4H-silicon carbide (P63mc), F_C–V_Si pair, 4H polytype, charge +1, spin 1, on the hexagonal site of Si and the quasi-cubic site of C, about Cs symmetry, nucleus: Si with 4 C at 1.83 to 1.91 Å, 1.83 Å from the atom with the most spin, mean of 2 alike, the higher in isotropic coupling's size of 2 such | HSE (remark: the isotropic part lacks core polarization) | eigenvalue of A(²⁹Si) closest to zero: 12.7 MHz | intermediate-magnitude principal value of the ²⁹Si hyperfine tensor: 12.9 MHz | ²⁹Si A-tensor eigenvalue of greatest magnitude: 13.1 MHz
diamond cubic silicon, Si_i, charge -1, spin 1/2, about C2v symmetry, nucleus: Si with 4 Si at 2.35 to 2.37 Å, 2.95 Å from the atom with the most spin, mean of 4 alike | HSE (remark: probably depends on the cell's size; sensitive to the k-mesh; the isotropic part lacks core polarization) | eigenvalue of A(²⁹Si) closest to zero: -91.5 MHz | intermediate-magnitude principal value of the ²⁹Si hyperfine tensor: -92.3 MHz | ²⁹Si A-tensor eigenvalue of greatest magnitude: -98.9 MHz
zincblende SiGe, C_Si–V_Si pair, an ordered alloy, charge -1, spin 1/2, about Cs symmetry, nucleus: Si with 4 Ge at 2.40 to 2.45 Å, 4.33 Å from the atom with the most spin, mean of 2 alike | HSE (remark: the ground state is unsure; may be spin-contaminated; the isotropic part lacks core polarization) | eigenvalue of A(²⁹Si) closest to zero: -23.5 MHz | intermediate-magnitude principal value of the ²⁹Si hyperfine tensor: -24.4 MHz | ²⁹Si A-tensor eigenvalue of greatest magnitude: -38.1 MHz
α-quartz silica, B_Si–V_O pair, charge 0, spin 1/2, about C1 symmetry, nucleus: Si with 3 O at 1.62 to 1.63 Å, with the most spin | HSE (remark: the isotropic part lacks core polarization) | eigenvalue of A(²⁹Si) closest to zero: -1109 MHz | intermediate-magnitude principal value of the ²⁹Si hyperfine tensor: -1109 MHz | ²⁹Si A-tensor eigenvalue of greatest magnitude: -1283 MHz
beta-Si3N4 (P63/m), B on Si's site next to B on Si's site, charge -1, spin 1/2, about Cs symmetry, nucleus: Si with 4 N at 1.73 to 1.81 Å, 1.81 Å from the atom with the most spin | HSE (remark: the isotropic part lacks core polarization) | eigenvalue of A(²⁹Si) closest to zero: 33.3 MHz | intermediate-magnitude principal value of the ²⁹Si hyperfine tensor: 34.7 MHz | ²⁹Si A-tensor eigenvalue of greatest magnitude: 35.6 MHz